Task: estimate the LAK on r2SCAN geometries result for an O atom (bonded to 2 In and 1 Zn; 3.52 Å from the defect) at interstitial H (charge -1; as H on metal; nearest metals Ga at 1.6 Å, In at 2.0 Å, In at 3.1 Å, In at 3.3 Å and In at 3.4 Å) in amorphous phase of In-Ga-Zn-O with 4:1:1 cation stoichiometry (remark: such values missed their lab check; a learned potential made the glass; usually not the lowest form at this charge; includes a lasting rearrangement of the glass).
Answer: ¹⁷O quadrupole coupling constant (C_Q) 4.87 MHz

Q: What does DD-PBE0 on HSE06 geometries give for a Rh-on-Hf substitution (Rh_Hf) in monoclinic hafnium oxide in P2_1/c (charge +2, spin 3/2, about C1 symmetry, nucleus: O with 3 Hf at 2.16 to 2.21 Å, 2.85 Å from the atom with the most spin) (remark: a lower, rearranged state exists)?
A: The a_iso(¹⁷O) is -15.3 MHz, the ¹⁷O anisotropic HFCC A_aniso (A∥ = A_iso + 2A_aniso) is -39.3 MHz, the C_Q(¹⁷O) is -12.5 MHz and the integrated spin magnetization in the atom's Voronoi volume is 0.760 electrons.

Q: What does LAK on r2SCAN geometries give for a Zn atom (bonded to 4 O; 3.35 Å from the defect) at an O vacancy holding two H (charge +2; as one H on metal and a hydroxyl; the missing O was bonded to 2 In and 2 Zn; nearest metals Zn at 1.8 Å, In at 2.4 Å, In at 2.4 Å, Zn at 2.8 Å and Zn at 3.6 Å) in amorphous In-Zn oxide (In:Zn = 1:5) (remark: such values missed their lab check; a learned potential made the glass)?
A: The electric quadrupole interaction constant C_Q(⁶⁷Zn) is -22.0 MHz.

Task: estimate the DFT-r2SCAN result for Pt substituting for Ru in amorphous Ru46W28N26 (averaged over the different sites) (remark: not checked against measurements; a learned potential made the glass; the glass settled further at some sites; only 2 sites gave a value).
Answer: substitution energy relative to bulk Pt and bulk Ru 0.08 eV

Q: What does r2SCAN ΔSCF on HSE06 geometries give for a Si atom (bonded to 1 O at 1.72 Å and 2 Si at 2.40 to 2.42 Å; 2.1 Å from the defect's centre; 0.3 Å into the Si from the interface) at an O vacancy with added 2 H (charge +2; 1.4 Å into the amorphous HfO2 from the interface) in a stack of HfO2 on (001) silicon (remark: atoms' shifts narrowly missed their lab check; one small model of the interface; the passivant doesn't stay bonded at the defect; the frozen core made Si's shifts 12% too large in test molecules)?
A: The Si 2p core-level shift relative to the mean binding energy inside defect-free Si is 1.31 eV.

Task: estimate the DFT-r2SCAN result for Sc diffusion via vacancies in cubic OsAl in Pm-3m (replacing aluminum, with an aluminum-site vacancy as its partner).
Answer: q_Bader(Sc) at the transition state 1.53 e, magnetic moment of Sc at the transition state 0 Bohr magnetons, V_rel (saddle point) 7.5 Å³, shortest Sc–Os separation in the transition-state geometry 2.67 Å and shortest Sc–Al separation in the transition-state geometry 2.97 Å

Q: What does RPBE on r2SCAN geometries give for a Fe-on-C substitution (Fe_C) in cubic HfC (hafnium carbide) in Fm-3m (Δμ_i ≤ 0 and vacancy E_f ≥ 0 as the only bounds on the rich limits, no limits from other compounds) (remark: not checked against measurements)?
A: The heat of solution of bulk iron at the Hf-rich limit is 4.39 eV and the heat of solution of bulk iron at the C-rich limit is 5.51 eV.

Task: estimate the PBE0-D3(BJ)/SMD//B3LYP-D4 result for the aqueous-phase oxidation of GeH2F-SiH3 (a cluster representing SiGe) at the Ge-Si bond by the HO2⁻ ion (with 3 extra water molecules treated explicitly, 1 mol L⁻¹ etchant, oxidation via a multistep mechanism) (remark: this method missed its lab check; no saddle was found, so a constrained structure stands in for it; in ωB97M-V/SMD it lies below a neighboring minimum, so is no barrier from that side).
Answer: G_rel of the 1st TS (forming Ge–O bond, 25 °C, zero at separated reactants) 13.3 kJ mol⁻¹

Q: What does optB88-vdW//rev-vdW-DF2 give for SiH2Cl2 adsorbed on Si-terminated IrSi(011) (axes b < a < c) precovered with 4.4 PF3 per nm² (1.57 nm² cell) (remark: the same calculation in rev-vdW-DF2 missed its lab check on clean surfaces)?
A: The chemisorption or physisorption energy (negative if bound) is -0.46 eV.

Task: estimate the harmonic transition-state theory on rev-vdW-DF2 result for the reaction ScCp3* → ScCp2* + (Cp)* on Al/Sc-terminated Al3Sc(111) precovered with 6.9 H per nm² (periodic surface cell of 2.03 square nanometres) (remark: this method missed its lab check on clean surfaces' barriers; the surface itself rearranges; the search may have missed a lower arrangement of the layer; any barrier to entering the layer is left out; only an estimate, as no saddle converged; may be too fast, as any rise to the separated fragments isn't counted).
Answer: log10 γ (reaction probability per gas-phase collision with the surface, no blocking by the layer, 300 °C) 0.0

Q: What does RPBE//r2SCAN+rVV10 give for the reaction H(surface) + 1/2 F2(g) → F(surface) + 1/2 H2(g) on H-terminated Ge(100)-(2×1), one H per dimer atom, after substituting F for 6.3 H per nm² (in-plane supercell area: 1.28 nm2) (remark: r2SCAN+rVV10 missed its lab check on metals)?
A: The coverage-averaged reaction energy, 0 → this coverage is -2.90 eV.

Task: estimate the r2SCAN on HSE06 geometries result for N on O's site next to interstitial Na in α-quartz SiO2 in P3221 (charge +1, spin 1/2, about C1 symmetry, nucleus: O with 2 Si at 1.60 to 1.61 Å, 2.69 Å from the atom with the most spin).
Answer: C_Q(¹⁷O) -5.03 MHz and integrated spin magnetization in the atom's Voronoi volume 0.024 electrons